crystal & symmetry & method & remark & ΔE$_{mix}$ vs. P6/mmm BaRh$_3$Ge$_2$ and P6/mmm CaRh$_3$Ge$_2$ [meV/atom] \\
\hline
hexagonal BaCaRh$_6$Ge$_4$ & No. 191 & HSEsol & doubtful: the cell and its end members may not have kept one structure & 11.82 \\